Computed values

| Formula | System | Functional | Result |
|---|---|---|---|
| bare Ru(0001) surface | C atom (bonded to 2 O, and to 3 Ru of the surface) of intact adsorbed CO2, areal coverage of 0.99 per square nanometer | r2SCAN+rVV10 | internuclear distance of the carbon-oxygen bond 1.29 Å; d_min(C_ads–Ru_surf) 2.08 Å; maximum bond length r_max(C–Ru_surf) 2.36 Å; vertical distance above the highest heavy atom of the adsorbate-free surface 1.6 Å |
| bare Cu(111) | C atom (bonded to O and 2 C; one of 2 alike) of intact adsorbed acetylacetone (enol), coverage 1.14 per nm² | r2SCAN+rVV10 | internuclear distance of the carbon-oxygen bond 1.27 Å; shortest C-C bond distance 1.42 Å; longest C–C bond length 1.49 Å; vertical distance above the highest heavy atom of the adsorbate-free surface 2.9 Å |